Calculated properties

amorphous Si3N4 with 4.3 NH2 and 4.3 NH per 100 Å² of surface, reaction N-H* + Hf(MeCp)2Me(OMe) → N-Hf(MeCp)2Me* + MeOH (Hf(MeCp)2Me(OMe) = methoxo(methyl)bis(methylcyclopentadienyl)hafnium) at a full inhibitor layer of acetylacetone (enol) (bound by Hacac + NH2* → C5H7O2* + NH3; 3.4 per nm²), less one molecule per cell,, 1.16 nm² cell | HSE06-D3(BJ)//r2SCAN+rVV10 (remark: not checked against measurements; a higher saddle may lie on the way; a spectator ligand has slipped on or left its metal; its edge-sharing tetrahedra may be unusually reactive; one patch of a glass that a learned potential made; the slab has a lower form) | transition-state energy (relative to the separated reactants) 2.61 eV | activation barrier (from the adsorbed state) 3.56 eV | shift of the transition-state energy by the inhibitor (inhibited less uninhibited surface, each at its best site) 2.86 eV
wurtzite gallium nitride, Pd interstitial (Pd_i) | r²SCAN | distance from the Pd atom to its nearest neighbour, N (charge +3) 2.07 Å | distance from the Pd atom to its nearest neighbour, N (charge +2) 2.09 Å | distance from the Pd atom to its nearest neighbour, N (charge +1) 1.93 Å | distance from the Pd atom to its nearest neighbour, N (charge 0) 2.01 Å
otherwise H-terminated Si(001)-2×1, band of the symmetric B-H stretch of BH2 bonded to two Si (one mode per cell) at the reacting site after the step B2H6(g) → BH3* + BH3(g) (at the two atoms of one dimer (bare Si and bare Si)), 2.4 nm² cell | GGA-PBEsol (remark: the product may have lower forms) | harmonic wavenumber 2455 cm-1
OH-terminated amorphous Al2O3 (7.2 OH nm⁻²), (tert-butyl)(dimethylamino)dimethylsilane adsorbed, 1.11 nm² cell | rev-vdW-DF2//r2SCAN+rVV10 (remark: not checked against measurements; one patch of a glass that a learned potential made; the slab has a lower form) | molecular adsorption energy (negative if bound) -0.99 eV
clean (010) face of orthorhombic NiSi (Pnma, shortest axis b), surface Ni atom (bonded to 4 Si, and to Cl of the adsorbate; 0.3 Å above the adsorbate-free surface's top heavy atom; one of 2 alike) beside reacted SnCl4 (split into Cl2Sn (on Ni and Si) and 2 × Cl (on Si)), coverage 0.89 per nm² | r2SCAN+rVV10 (remark: the thin slab distorts; the surface is metastable, as it has a lower form; other products may be lower) | shortest bond length Ni-Si 2.21 Å | longest bond length Ni-Si 2.36 Å | bond length Ni-Cl (to the adsorbate) 2.29 Å
2H-tungsten disulfide (P63/mmc), substitutional Te on the S site (Te_S), with the pure elements as reservoirs | r2SCAN+rVV10 with HSE06 band edges (remark: not converged with the cell's size; not checked against measurements) | formation energy with Fermi level in mid gap 1.50 eV | most stable charge with Fermi level in mid gap 0.00 e
C2H4(ads) → CH2CH(ads) + H(ads) on Si-terminated Mo3Si(110) | r2SCAN+rVV10//rev-vdW-DF2 (remark: not checked against measurements) | reaction energy (each species adsorbed separately) 0.14 eV
the reaction CHC(O)CCHCHC* → CCHCHCCO* + CH* on Rh(211) | RPBE//rev-vdW-DF2 | activation barrier from the adsorbed reactant 0.73 eV
amorphous InGaZnO_x (In/Ga/Zn molar ratio 5/1/6), O atom (bonded to 2 In and 2 Zn; 3.73 Å from the defect) at an O vacancy (charge +2; the missing O was bonded to 1 In and 3 Zn; nearest metals Zn at 1.8 Å, Zn at 2.4 Å, Zn at 2.5 Å, Zn at 2.9 Å and In at 3.2 Å) | HSE06 on r2SCAN geometries (remark: such values missed their lab check; a learned potential made the glass) | quadrupole coupling C_Q of ¹⁷O -2.37 MHz
bare Mo(110) slab, reaction Mo(NtBu)2(NMe2)2 → Mo(NtBu)(NMe2)2* + NtBu* (Mo(NtBu)2(NMe2)2 = bis(tert-butylimido)bis(dimethylamido)molybdenum) at a full inhibitor layer of bis(dimethylamino)dimethylsilane (bound by SiMe2(NMe2)2 → SiC6H17N2* + ½ H2; 2.0 per nm²), 1.54 nm² cell, gas at 10 Pa | transition-state theory on r2SCAN+rVV10 (remark: not checked against measurements; from a constrained structure, not a true saddle; its electronic state is in doubt; the final products' energy is unknown; with estimated vibrations) | log10 of the net rate per site in s⁻¹, ignoring competing reactions (150 °C) -70.5 | log10 of the net rate per site in s⁻¹, ignoring competing reactions (250 °C) -58.2 | log10 of the net rate per site in s⁻¹, ignoring competing reactions (350 °C) -49.9
zinc oxide (P63mc), wurtzite structure, in shear on (11-22) along [-1-123], other stresses relaxed | r²SCAN | true shear stress (at 21% shear strain) 7.54 GPa | true shear stress (at 24.5% shear strain) 7.65 GPa | true shear stress (at 26.2% shear strain) 7.52 GPa | true shear stress (at 28% shear strain) 7.24 GPa
polar Pca2₁ phase of HfO2 with 3.12 cat.% Mg and compensating vacancies on 1.56% of O sites, (111) film at +2% biaxial strain, one quasi-random Hf31MgO63 cell, uniform polarization reversal through the tetragonal structure | r²SCAN (remark: the same calculation in r2SCAN+rVV10 missed its lab check; the tetragonal structure is distorted; real films switch at far lower fields) | intrinsic coercive field from the path's steepest slope (forward) 13.3 MV/cm | intrinsic coercive field from the path's steepest slope (backward) 10.9 MV/cm
diamond-cubic germanium (Fd-3m), Ti interstitial (Ti_i), in its lowest form at each charge | r²SCAN | lowest principal value of the elastic dipole (positive if it expands the crystal) (charge +2, Fermi level at the valence band top) 7.5 eV | middle principal value of the elastic dipole (positive if it expands the crystal) (charge +2, Fermi level at the valence band top) 7.5 eV | highest principal value of the elastic dipole (positive if it expands the crystal) (charge +2, Fermi level at the valence band top) 8.1 eV
amorphous InGaZnO_x (In/Ga/Zn molar ratio 10/1/1), O atom (bonded to 4 In; 2.78 Å from the defect) at interstitial H (charge -1; as H on metal; nearest metals In at 1.8 Å, In at 2.1 Å, In at 2.9 Å, In at 2.9 Å and In at 3.2 Å) | r²SCAN (remark: such values missed their lab check; a learned potential made the glass; usually not the lowest form at this charge) | quadrupole coupling C_Q of ¹⁷O -1.77 MHz | field-gradient asymmetry η 0.52
conversion of the ring species cyclo[CCH(O)CH2CHCHCH]* to cyclo[CCH(O)CHCHCHCH]* with release of H* onto Ru(10-11) | r2SCAN+rVV10//rev-vdW-DF2 (remark: the same calculation in rev-vdW-DF2 missed its lab check) | activation barrier from the adsorbed reactant 0.36 eV
bare W(110) slab, bis(cyclopentadienyl)dimethylhafnium adsorbed, 1.13 nm² cell | transition-state theory on optB88-vdW//r2SCAN+rVV10 (remark: not checked against measurements; the adsorbed molecule has a nearly broken bond) | Arrhenius activation energy of molecular desorption (250 °C) 3.47 eV | log10 of the rate constant of molecular desorption in s⁻¹ (150 °C) -20.2 | log10 of the rate constant of molecular desorption in s⁻¹ (250 °C) -12.2 | log10 of the rate constant of molecular desorption in s⁻¹ (350 °C) -6.9 | log10 of the rate constant of molecular desorption in s⁻¹ (450 °C) -3.0
gaseous GaH2(NiPr2), name: (diisopropylamido)dihydridogallium | ωB97M-V without VV10//ωB97X-D3(BJ) | dipole moment 0.98 D
cobalt at a Σ5 coincidence-site-lattice symmetric tilt boundary in fcc Cu, (310) plane and [001] tilt axis, substituting for Cu, 2.47 solute atoms per nm² | PBEsol + Landauer transport (remark: the same calculation in r2SCAN missed its lab check on pure metals' clean boundaries; the functionals differ widely on the added resistance; what a magnetic solute adds depends strongly on the functional; may not be converged) | specific resistance of one spin channel alone (spin up) 0.326 fΩ m² | specific resistance of one spin channel alone (spin down) 1.11 fΩ m²
2H-tungsten diselenide (P63/mmc), substitutional Ca on the W site (Ca_W) | DD-RSH-CAM | distance from the Ca atom to its nearest neighbour, Se (charge 0) 2.69 Å | displacement of the Ca atom from the lattice site (charge 0) 0.03 Å | distance from the Ca atom to its nearest neighbour, Se (charge -1) 2.69 Å | displacement of the Ca atom from the lattice site (charge -1) 0.02 Å
Si-substituted HfO2 with the tetragonal P42/nmc structure and an Si cation fraction of 6.25%, clamped to the polar phase's (111) plane at +3% biaxial strain, in its own lowest orientation, one quasi-random Hf30Si2O64 cell | r2SCAN+rVV10 (remark: the tetragonal cell is distorted, and is tetragonal only on average) | mean Born effective charge of Si 3.79 e | mean Born effective charge of Hf 5.16 e | mean Born effective charge of O -2.54 e
an isolated pair of neutral Ba and La atoms, lowest electronic state found, spin-unrestricted | scalar-relativistic r2SCAN | expectation value of S² (0.35 Å apart) 3.76 | expectation value of S² (0.4 Å apart) 3.75 | expectation value of S² (0.45 Å apart) 0.75 | expectation value of S² (0.5 Å apart) 0.75 | expectation value of S² (0.6 Å apart) 0.75 | expectation value of S² (0.7 Å apart) 0.75
adsorbed SiI3OC(CH3)(CHC(CH3)(O)) on NiSi2(111) with Si termination | optB88-vdW//rev-vdW-DF2 (remark: the same calculation in rev-vdW-DF2 missed its lab check; a lower, chelated state may have been missed) | adsorption energy (negative if bound) -2.19 eV | formation energy (against CH4(g), H2O(g), SiH4(g), HI(g) and H2(g)) 0.51 eV
2D heterojunction of monolayer MoSe2 and polar α-In2Se3-structured monolayer Ga2Se3, 2×2 on √3×√3 cells, rotated by 30°, the polar layer strained to fit, the polar layer's dipole towards MoSe2, which lies on its fourfold side | optB86b-vdW (remark: not checked against measurements) | valence band maximum relative to the vacuum above -5.090 eV | conduction band minimum relative to the vacuum above -4.024 eV
solid La(diglyme)(hfac)3, molecular crystal, space group P21/c, 4 formula units per primitive cell, hypothetical packing copied from the Pr analogue, an ordered model of a disordered crystal | rev-vdW-DF2 | density 1.959 g/cm³ | lattice constant along the unique axis 15.484 Å
otherwise clean 2×1-reconstructed Si(001) with one As atom at the closest like top site that shares no bond with the site, reaction H* + H* → H2(g) (recombinative desorption) at neighbouring atoms of two dimers in one row (Si-H and Si-H), 2.36 nm² cell | transition-state theory on r2SCAN+rVV10 (remark: this method missed its lab check on barriers; a bare dimer is flat rather than buckled in some state) | log10 of the rate constant of crossing the barrier in s⁻¹ (400 °C) -2.7 | log10 of the rate constant of crossing the barrier in s⁻¹ (600 °C) 1.1 | log10 of the rate constant of crossing the barrier in s⁻¹ (800 °C) 3.5 | log10 of the rate constant of crossing the barrier in s⁻¹ (1000 °C) 5.2
dissociation of adsorbed CH3CH2CH2 into adsorbed CH3CHCH2 and H on Co(0001) | rev-vdW-DF2 | C-H distance in the transition state (breaking bond) 1.47 Å | magnitude of the transition state's imaginary frequency (rigid slab) 831 cm-1 | net Bader charge on the adsorbate in the transition state -0.35 e | zero-point correction to the forward barrier -0.11 eV
HfZrO4 (Pc), Al on Zr's site, polar orthorhombic phase, Hf and Zr in alternate (001) planes, charge +1, spin 1, about C1 symmetry, nucleus: O with 1 Al at 2.03 Å and 2 Hf at 2.17 to 2.32 Å, with the most spin, mean of 2 alike | DD-PBE0 on HSE06 geometries (remark: a lower, rearranged state exists) | isotropic ¹⁷O hyperfine coupling a -22.5 MHz | axial ¹⁷O hyperfine coupling b (A∥ = a + 2b) -59.9 MHz | quadrupole coupling eQVzz/h of ¹⁷O -13.0 MHz | net spin on the atom (in its Voronoi cell) 0.794 electrons
OH-terminated amorphous Ta2O5 (4.7 OH nm⁻²), reaction [C6H6N]* + MoCl5 → Cl* + [C6H6N]MoCl4* at a full inhibitor layer of aniline (bound by aniline + OH* → C6H6N* + H2O; 3.9 per nm²), 1.27 nm² cell, gas at 10 Pa | transition-state theory on HSE06-D3(BJ)//r2SCAN+rVV10 (remark: not checked against measurements; from a constrained structure, not a true saddle; its electronic state is in doubt; one patch of a glass that a learned potential made; the adsorbed precursor is ionized, so this holds only at about one per cell; the slab has a lower form; the top may be a constrained point on the way into the layer; with estimated vibrations) | Arrhenius activation energy of the reaction from the adsorbed state (400 °C) 0.60 eV | log10 of the rate constant of the reaction from the adsorbed state in s⁻¹ (400 °C) 8.1 | log10 of the forward rate per site in s⁻¹, ignoring the reverse reaction (400 °C) 2.3
As substituting for Si at the Σ9 (221)[1-10] symmetric tilt grain boundary in fluorite CoSi2, substituting for Si 2.8 Å from the boundary plane, one solute atom per 1.27 nm² | r²SCAN (remark: not checked against measurements) | segregation energy from a substitutional site in bulk CoSi2 (negative if bound) -0.05 eV
amorphous GaZnO_x (Ga/Zn = 1/5), Zn atom (bonded to 3 O; to 4 O without the defect; 1.63 Å from the defect) at an O vacancy holding one H (charge -1; as H on metal; the missing O was bonded to 4 Zn; nearest metals Zn at 1.4 Å, Zn at 1.6 Å, Zn at 1.8 Å, Zn at 2.2 Å and Zn at 3.6 Å) | LAK on r2SCAN geometries (remark: such values missed their lab check; a learned potential made the glass; metals trap two of the electrons, and in HSE06 such forms are almost never as stable as charge +1) | quadrupole coupling C_Q of ⁶⁷Zn -11.1 MHz
rhombohedral LaAlO3 (R-3c), Mg on Al's site, in its lowest form at each charge | HSEsol (remark: rough, as the host's stress is far from linear; not checked against measurements) | relaxation volume (charge -1, Fermi level at the valence band top) 6.9 Å³ | relaxation volume (charge -1, Fermi level at the conduction band bottom) 8.6 Å³ | slope of the formation energy with tensile biaxial strain in the (001) plane (charge -1, Fermi level at the valence band top) -149 meV/% | slope of the formation energy with tensile strain under uniaxial stress along [100] (charge -1, Fermi level at the valence band top) -27 meV/%
hydrolysis in liquid water of the Si–C linkage of a Si(OH)3-CH3 cluster representing a low-dielectric-constant organosilicate, 3 further explicit waters, in pure water, associative path | PBE0-D3(BJ)/SMD//B3LYP-D4 (remark: this method missed its lab check; the change with temperature is unreliable) | log10 of the Eyring rate per bond in s⁻¹ (80 °C, in pure water) -18.5 | log10 of the Eyring rate per bond in s⁻¹ (160 °C, in pure water) -14.5